Formula & Space group & System & Method & Result \\
\hline
CSiO$_{4}$ & Fmmm, no. 69 & pressure: 6 GPa & PBEsol & calculated smallest direct gap 4.547 eV \\
MgPb3 & P-6m2 & - & PET-OMat-S (machine-learned potential) & elastic constant C44 2.76 GPa; Poisson's ratio (Hill average) 0.443; longitudinal speed of sound in a polycrystal 2.277 km/s; transverse speed of sound in a polycrystal 0.728 km/s; elastic Debye temperature 79.54 K \\